1. RbPSeS₂ [No. 71]: r²SCAN+rVV10 mean electron mass 0.86 m_e
2. RhGa₃ [No. 136]: DFT (r2SCAN) reflectance (450 nm) 52 %, reflectance (550 nm) 52 %, reflectance (633 nm) 50 %, reflectance (650 nm) 49 %
3. MnFeSn₄ [No. 140]: DFT (r2SCAN) electrons per atom (filled shells, Mn 3d) 5.6, band centre from the Fermi level (filled shells, Mn 3d) -3.20 eV, electrons per atom (filled shells, Fe 3d) 6.9, band centre from the Fermi level (filled shells, Fe 3d) -2.40 eV, electrons per atom (filled shells, Sn 5s) 1.5, band centre from the Fermi level (filled shells, Sn 5s) -7.35 eV
4. kremersite ((NH₄)₂FeCl₅·H₂O): r²SCAN+U+rVV10 distance to the next valence band of its spin 0.00 eV